First-principles data

crystal & case & method & remark & result \\
\hline
Fe on Ga's site with added H near the interface of SiO2 on the polar faces of GaN & SiO₂/GaN interface 1, gallium-polar (0001) orientation of the GaN, 3.2 Å into the GaN & r2SCAN & one site in one model; its depth differs with its charge; not checked against measurements & (+1/0) charge transition level above the VBM of GaN 0.74 eV \\
F-decorated V_N near the interface between Si₃N₄ and the polar GaN surfaces & Si₃N₄/GaN interface 1, gallium-polar (0001) orientation of the GaN, 3.9 Å into the GaN & TASK & one site in one model; the same calculation in HSE06 missed its lab check & (+2/0) charge transition level above the VBM of GaN 2.24 eV \\
interface-adjacent O interstitial in the Al₂SiO₅/GaN(0001) heterostructure & 3.1 Å into the amorphous Al2SiO5 from interface 2, the N face, (000-1), of GaN against Al2SiO5, bonded to 1 Al + 1 O at charge +1, bonded to 1 Al + 1 Si at charge -2 & TASK & one site in one model; one charge is only metastable; the glass itself may hold the carrier; the same calculation in HSE06 missed its lab check & (+1/0) charge transition level above the VBM of GaN -0.45 eV \\